At the ωB97M-V//ωB97X-D3(BJ) level, the gas-phase dissociation RhCp(N2)⁺ → RhCp⁺ + N2 (remark: not checked against measurements) shows a D(0 K) of 0.79 eV.
According to ωB97M-V//ωB97X-D3(BJ), the gas-phase dissociation TeOF⁺ → TeF⁺ + O (remark: not checked against measurements) has a D(0 K) of 3.48 eV.
According to ωB97M-V//ωB97X-D3(BJ), the gas-phase dissociation CF3SH⁻ (in loosely held pieces) → CF3 + SH⁻ (parent molecule: trifluoromethanethiol) (remark: not checked against measurements) has a D(0 K) of 1.84 eV.
According to ωB97M-V//ωB97X-D3(BJ), the Ru(CO)2⁺ + PH3 dissociation channel of isolated Ru(CO)2(PH3)⁺ (remark: not checked against measurements; unsure, as CCSD(T) disagrees) has a D(0 K) of 1.98 eV.
According to ωB97M-V//ωB97X-D3(BJ), the dissociation of gas-phase HfBr4⁺ into HfBr3⁺ and Br (remark: not checked against measurements) has a D(0 K) of 1.59 eV.
At the ωB97M-V//ωB97X-D3(BJ) level, the gas-phase dissociation InHMe⁻ → InMe + H⁻ (remark: not checked against measurements) shows a D(0 K) of 1.91 eV.
According to ωB97M-V//ωB97X-D3(BJ), the loss of I⁻ from the loosely bound CH2I2⁻ complex to give CH2I in the gas phase (remark: not checked against measurements) has a D(0 K) of 0.29 eV.
According to ωB97M-V//ωB97X-D3(BJ), the gas-phase dissociation GeF2(OH)⁻ → GeF(OH) + F⁻ (remark: not checked against measurements) has a D(0 K) of 2.91 eV.